bare (0001)-oriented ruthenium surface, Cl atom (in ClSi; bonded to Si) of reacted Si2Cl6 (split into ClSi (on Ru), 3 × Cl (on Ru) and Cl2Si (on Ru)), adsorbed at a surface density of 0.99 × 10¹⁴ per cm² by r2SCAN ΔSCF on r2SCAN+rVV10 geometries (remark: its lab check passed, but had no case like this; other products may be lower) => Cl 2p3/2 binding energy (referenced to the Fermi level, calibrated to one measured line) 199.27 eV
bare (110)-oriented molybdenum surface, Cl atom (bonded to 3 Mo of the surface; one of 4 alike) of reacted WCl5 (split into ClW (on Mo) and 4 × Cl (on Mo)), adsorbed at a surface density of 0.89 × 10¹⁴ per cm² by PBEsol ΔSCF on r2SCAN+rVV10 geometries (remark: its lab check passed, but had no case like this; other products may be lower) => Cl 2p3/2 binding energy (referenced to the Fermi level, calibrated to one measured line) 199.45 eV
bare (111)-oriented iridium surface, Cl atom (in Cl2Si; bonded to Si, and to Ir of the surface) of reacted SiHCl3 (split into Cl2Si (on Ir), H (on Ir) and Cl (on Ir)), adsorbed at a surface density of 0.98 × 10¹⁴ per cm² by RPBE ΔSCF on r2SCAN+rVV10 geometries (remark: its lab check passed, but had no case like this; other products may be lower) => Cl 2p3/2 binding energy (referenced to the Fermi level, calibrated to one measured line) 198.89 eV
dehydrated a-SiO2 surface carrying free OH groups (1.4 per nm²) alongside strained, exposed Si atoms, Cl atom (in Cl3Hf; bonded to Hf; one of 3 alike) of reacted HfCl4 (split into Cl3Hf (on O) and Cl (on Si)), adsorbed at a surface density of 0.69 × 10¹⁴ per cm² by PBEsol ΔSCF on r2SCAN+rVV10 geometries (remark: its lab check passed, but had no case like this; one small patch, and a learned potential made the glass; the surface is metastable, as it has a lower form; other products may be lower) => Cl 2p3/2 XPS peak position on a binding-energy scale zeroed at the adsorbate-free surface's vacuum level and calibrated with one measured line 205.38 eV
clean (010) face of orthorhombic NiSi (Pnma, shortest axis b), Cl atom (bonded to Si of the surface) of reacted GaCl3 (split into Cl2Ga (on Ni and Si) and Cl (on Si)), adsorbed at a surface density of 0.89 × 10¹⁴ per cm² by r2SCAN ΔSCF on r2SCAN+rVV10 geometries (remark: its lab check passed, but had no case like this; the thin slab distorts; the surface is metastable, as it has a lower form; other products may be lower) => Cl 2p3/2 binding energy (referenced to the Fermi level, calibrated to one measured line) 198.46 eV
amorphous HfO2 with 6.7 OH groups/nm², Cl atom (bonded to Hf, and to Hf of the surface) of intact adsorbed HfCl4, adsorbed at a surface density of 0.84 × 10¹⁴ per cm² by HSE06 ΔSCF on r2SCAN+rVV10 geometries (remark: its lab check passed, but had no case like this; one small patch, and a learned potential made the glass) => Cl 2p3/2 XPS peak position on a binding-energy scale zeroed at the adsorbate-free surface's vacuum level and calibrated with one measured line 203.23 eV
bare RuAl(110), Cl atom (bonded to Al and 2 Ru of the surface) of reacted HfCl4 (split into Cl3Hf (on Al and Ru) and Cl (on Al and Ru)), coverage 1.00 per nm² by PBEsol ΔSCF on r2SCAN+rVV10 geometries (remark: its lab check passed, but had no case like this; other products may be lower) => Cl 2p3/2 binding energy (referenced to the Fermi level, calibrated to one measured line) 198.95 eV
hydroxylated monoclinic ZrO2(001), with 7.5 bridging OH per nm², Cl atom (in ClMoO2; bonded to Mo; accepting an H bond from O) of the adsorbed product of the step O-H* + MoO2Cl2 → O-MoO2Cl* + HCl, coverage 0.93 per nm² by r2SCAN ΔSCF on r2SCAN+rVV10 geometries (remark: its lab check passed, but had no case like this; the product may have lower forms) => Cl 2p3/2 XPS peak position on a binding-energy scale zeroed at the adsorbate-free surface's vacuum level and calibrated with one measured line 203.51 eV
β-Si3N4(0001) slab terminated by 6.0 NH2 and 6.0 NH per square nanometer of surface, Cl atom (bonded to Ge; Cl-Ge 2.37 Å; one of 2 alike) of intact adsorbed GeCl4, adsorbed at a surface density of 0.67 × 10¹⁴ per cm² by r2SCAN ΔSCF on r2SCAN+rVV10 geometries (remark: its lab check passed, but had no case like this; a bond of the surface opens) => Cl 2p3/2 XPS peak position on a binding-energy scale zeroed at the adsorbate-free surface's vacuum level and calibrated with one measured line 201.59 eV
hydroxylated α-Al2O3(0001) slab carrying 15.3 bridging OH groups per square nanometer of surface, Cl atom (in Cl2HHfO; bonded to Hf; accepting an H bond from O; Cl-Hf 2.46 Å) of the adsorbed product of the step O-HfCl3* + H2O → O-HfCl2(OH)* + HCl (earlier: HfCl4 binds at O-H and loses Cl as HCl), adsorbed at a surface density of 0.73 × 10¹⁴ per cm² by r2SCAN ΔSCF on r2SCAN+rVV10 geometries (remark: its lab check passed, but had no case like this; the product may have lower forms) => Cl 2p3/2 XPS peak position on a binding-energy scale zeroed at the adsorbate-free surface's vacuum level and calibrated with one measured line 202.56 eV
gaseous niobium pentachloride (NbCl5), Cl atom (bonded to Nb; Cl-Nb 2.32 Å; one of 2 alike), molecule in isolation by HSE06 ΔSCF on r2SCAN+rVV10 geometries (remark: its lab check passed, but lacked some of these elements) => Cl 2p3/2 XPS binding energy on the vacuum scale with single-line experimental calibration 205.47 eV, Cl 2p3/2 core-electron binding energy shift (ΔCEBE) relative to Cl bound to H in an isolated HCl molecule -1.92 eV
bare (110)-oriented tungsten surface, Cl atom (in Cl3W; bonded to W) of reacted WCl5 (split into Cl3W (on W) and 2 × Cl (on W)), adsorbed at a surface density of 0.88 × 10¹⁴ per cm² by RPBE ΔSCF on r2SCAN+rVV10 geometries (remark: its lab check passed, but had no case like this; other products may be lower) => Cl 2p3/2 binding energy (referenced to the Fermi level, calibrated to one measured line) 197.92 eV
AlN(0001) surface with 3/4 of the topmost Al atoms terminated by NH2 and the remaining 1/4 by NH3, Cl atom (in Cl3Si; bonded to Si; one of 3 alike) of reacted SiCl4 (split into Cl3H2NSi (with NH2 from the slab, with no bond to the surface) and Cl (on Al)), adsorbed at a surface density of 1.00 × 10¹⁴ per cm² by HSE06 ΔSCF on r2SCAN+rVV10 geometries (remark: its lab check passed, but had no case like this; the slab has an unscreened polarization field; the slab's own field lowers the top's lines by roughly 0.55 eV against the substrate's; other products may be lower) => Cl 2p3/2 XPS peak position on a binding-energy scale zeroed at the adsorbate-free surface's vacuum level and calibrated with one measured line 204.74 eV
Si(100)-(2×1), with one OH and one H on each dimer, and every OH on the same side of the row, Cl atom (bonded to Si of the surface) of reacted SiHCl3 (split into Cl2H2OSi (with OH from the slab, with no bond to the surface) and Cl (on Si)), coverage 0.85 per nm² by PBEsol ΔSCF on r2SCAN+rVV10 geometries (remark: its lab check passed, but had no case like this; other products may be lower) => Cl 2p3/2 XPS peak position on a binding-energy scale zeroed at the adsorbate-free surface's vacuum level and calibrated with one measured line 203.53 eV
bare a-InGaZnO4, Cl atom (bonded to Si; Cl-Si 2.12 Å; one of 3 alike) of intact adsorbed Si2Cl6, adsorbed at a surface density of 0.86 × 10¹⁴ per cm² by PBEsol ΔSCF on r2SCAN+rVV10 geometries (remark: its lab check passed, but had no case like this; one small patch, and a learned potential made the glass; at best metastable, as a reacted form is lower) => Cl 2p3/2 XPS peak position on a binding-energy scale zeroed at the adsorbate-free surface's vacuum level and calibrated with one measured line 204.90 eV
clean GaAs(110), Cl atom (in ClH2Si; bonded to Si) of reacted SiH2Cl2 (split into ClH2Si (on As) and Cl (on Ga)), adsorbed at a surface density of 0.74 × 10¹⁴ per cm² by HSE06 ΔSCF on r2SCAN+rVV10 geometries (remark: its lab check passed, but had no case like this; other products may be lower) => Cl 2p3/2 XPS peak position on a binding-energy scale zeroed at the adsorbate-free surface's vacuum level and calibrated with one measured line 204.82 eV
bare (111)-oriented rhodium surface, Cl atom (in ClSi; bonded to Si) of reacted SiH3Cl (split into ClSi (on Rh) and 3 × H (on Rh)), adsorbed at a surface density of 1.01 × 10¹⁴ per cm² by PBEsol ΔSCF on r2SCAN+rVV10 geometries (remark: its lab check passed, but had no case like this; other products may be lower) => Cl 2p3/2 binding energy (referenced to the Fermi level, calibrated to one measured line) 199.12 eV
Y2O3(111) (bixbyite, clean surface), Cl atom (bonded to 3 Y of the surface) of reacted MoO2Cl2 (split into ClMoO2 (on O and Y) and Cl (on Y)), adsorbed at a surface density of 0.52 × 10¹⁴ per cm² by HSE06 ΔSCF on r2SCAN+rVV10 geometries (remark: its lab check passed, but had no case like this; other products may be lower) => Cl 2p3/2 XPS peak position on a binding-energy scale zeroed at the adsorbate-free surface's vacuum level and calibrated with one measured line 203.17 eV